Calculated properties

YScInN₃ (P3m1, #156), [112̄0]–[11̄00] shear strain: +4.5% by PBE -> min. optical phonon freq. at Γ (imag. as negative) 90.56 1/cm, direction-averaged optical dielectric constant 9.381, polarization-averaged long-wavelength refractive index 3.063
Mg3ZnO4 (P-43m), -1.5% biaxial strain in the (001) plane by PBE -> min. optical phonon freq. at Γ (imag. as negative) 175.1 1/cm, direction-averaged optical dielectric constant 3.348, polarization-averaged long-wavelength refractive index 1.830, birefringence (ne − no) -0.003
AsI₃ (R3̄, #148), at 4 GPa by r²SCAN+D3(BJ) -> min. optical phonon freq. at Γ (imag. as negative) 53.88 1/cm
ordered Ge₀.₂₅Si₀.₇₅ (P3m1, #156), -1% isotropic strain within the (101̄0) plane by PBE -> min. optical phonon freq. at Γ (imag. as negative) 80.71 1/cm
CdPbSSe (P3m1, #156), cell parameters taken from CdHgSSe by PBE -> min. optical phonon freq. at Γ (imag. as negative) -25.62 1/cm
NbWV₂Ge₈ (Pmmm, #47) by PET-OMAD-S (machine-learned potential) -> min. optical phonon freq. at Γ (imag. as negative) 110.2 1/cm
cubic diamond (C), uniaxial strain ε = -1.5% along [110] by r²SCAN+D3(BJ) -> min. optical phonon freq. at Γ (imag. as negative) 1330 1/cm, direction-averaged optical dielectric constant 5.752, polarization-averaged long-wavelength refractive index 2.398 [measured: unstrained C (diamond, Fd-3m): electronic permittivity 5.5 (table mostly at 300 K), refractive index 2.42 (average index)]
L10 NiCu by SevenNet-l3i5 (machine-learned potential) -> min. optical phonon freq. at Γ (imag. as negative) 178.1 1/cm
GaP (R3̄m, #166) by PBEsol -> min. optical phonon freq. at Γ (imag. as negative) 70.33 1/cm
GaAl3N4 (P-4m2), -1.2% biaxial strain in the (110) plane by CHGNet 0.3.0 (machine-learned potential) -> min. optical phonon freq. at Γ (imag. as negative) 146.6 1/cm
InGaAlAs₃ (Cm, #8) by PBEsol -> min. optical phonon freq. at Γ (imag. as negative) 60.48 1/cm
Ti3Mn3InSb (Amm2) by PET-OMat-S (machine-learned potential) -> min. optical phonon freq. at Γ (imag. as negative) 63.13 1/cm